With DFT (PBEsol), we obtain for C$_{4}$H$_{7}$I$_{2}$NTe$_{2}$ (Cc, No. 9) (uniaxially strained by +1.2% along [001]) a hole eff. mass (directional harmonic avg.) of 3.134 m_0.